DFT results

Calculations on the (1 0 -1) monoclinic B8Cr3Tc surface in Pm (non-spin-polarized) with GGA-PBEsol yield a surface energy σ of 2.5 J/m2.